Computed values

[HSE06 hybrid DFT] Ca₂CuO₃ (space group Immm), -1% uniaxial strain along [100]: lowest zone-center optical phonon frequency (negative if imaginary) = 161.7 cm-1
[SevenNet-0 (machine-learned potential)] MgPt₂In (space group Cmcm): lowest zone-center optical phonon frequency (negative if imaginary) = 46.64 cm-1
[r2SCAN meta-GGA] Cs₂TiF₄Cl₂ (space group C2/m), at 2 GPa: lowest zone-center optical phonon frequency (negative if imaginary) = 44.17 cm-1
[PET-OMAD-S (machine-learned potential)] V5Ru (space group Cmmm), -0.75% biaxial strain in the (100) plane: lowest zone-center optical phonon frequency (negative if imaginary) = 212.9 cm-1
[r2SCAN meta-GGA] Ru₂CoAl₃ (space group Cmmm): lowest zone-center optical phonon frequency (negative if imaginary) = 122.3 cm-1
[r2SCAN meta-GGA] Cu7Si (space group Fm-3m), +0.5% uniaxial strain along [110]: lowest zone-center optical phonon frequency (negative if imaginary) = 85.74 cm-1
[Stillinger-Weber (force field)] Hg₅S₃SeTe (space group R3m): lowest zone-center optical phonon frequency (negative if imaginary) = 26.48 cm-1
[r2SCAN meta-GGA] CdZn₄SSe₄ (space group Imm2): lowest zone-center optical phonon frequency (negative if imaginary) = 41.34 cm-1, mean κ_lat (T = 300 K) = 6.957 W/m·K, κ_l,avg (300 K, no isotope scattering) = 7.163 W/m·K
[HSE06 hybrid DFT] BaCa4Cd (space group P4/mmm): lowest zone-center optical phonon frequency (negative if imaginary) = 40.18 cm-1
[SevenNet-l3i5 (machine-learned potential)] ZrV₄W (space group F4̄3m), at 3 GPa: lowest zone-center optical phonon frequency (negative if imaginary) = 64.80 cm-1
[DFT (PBEsol)] NbMnIrNi (space group Pmmm): lowest zone-center optical phonon frequency (negative if imaginary) = 158.3 cm-1
[PET-MAD-S 1.6 (machine-learned potential)] InGa2BAs4 (space group R3m), -2.4% biaxial strain in the (0001) plane: lowest zone-center optical phonon frequency (negative if imaginary) = 42.86 cm-1
[DFT (PBEsol)] Ir2Ni (space group P-3m1), +2% uniaxial strain along [11-20], other dimensions held: lowest zone-center optical phonon frequency (negative if imaginary) = 94.46 cm-1
[HSE06 hybrid DFT] ordered Zn₀.₇₅Cd₀.₂₅Sn₂ (space group Pm3̄m) (remark: doubtful: differences from other cells or methods may come from unequal k-meshes, smearings or other settings): lowest zone-center optical phonon frequency (negative if imaginary) = 42.21 cm-1
[MEAM (force field)] Pt2Mo-type VNi2 (space group Immm), -2.4% biaxial strain in the (001) plane (remark: doubtful: it relaxed to a cell whose proportions differ from the given one's by over 8%): lowest zone-center optical phonon frequency (negative if imaginary) = 213.0 cm-1
[DFT (PBEsol)] WSe₃ (space group Im3̄): lowest zone-center optical phonon frequency (negative if imaginary) = 86.64 cm-1
[r2SCAN meta-GGA] LiF2 (space group P-1): lowest zone-center optical phonon frequency (negative if imaginary) = 60.70 cm-1, average ε_∞ = 2.200, mean long-wavelength refractive index = 1.483
[r2SCAN meta-GGA] ordered W₀.₂Mo₀.₈ (space group R3̄m): lowest zone-center optical phonon frequency (negative if imaginary) = 178.4 cm-1
[r2SCAN meta-GGA] BeZnGe₂N₄ (space group I4̄), at 1.5 GPa: lowest zone-center optical phonon frequency (negative if imaginary) = 203.4 cm-1, average ε_∞ = 5.270, mean long-wavelength refractive index = 2.296, signed birefringence (n_ε − n_ω) = 0.029
[HSE06 hybrid DFT] Cs2AuAlH6 (space group Cm): lowest zone-center optical phonon frequency (negative if imaginary) = 31.82 cm-1
[HSE06 hybrid DFT] chalcopyrite ZnSnAs2 (space group I-42d): lowest zone-center optical phonon frequency (negative if imaginary) = 66.35 cm-1
[r2SCAN+D3(BJ)] Zr3SeTe5 (space group P3m1), +1.6% biaxial strain in the (0001) plane, other dimensions held: lowest zone-center optical phonon frequency (negative if imaginary) = 18.69 cm-1
[rVV10] hexagonal GeSb₄Te₇ (space group P3̄m1), +1.5% uniaxial strain along [11-20], other dimensions held: lowest zone-center optical phonon frequency (negative if imaginary) = -37.10 cm-1
[rVV10] Hf2TiSe3Te3 (space group P3m1), at 0.5 GPa: lowest zone-center optical phonon frequency (negative if imaginary) = 19.67 cm-1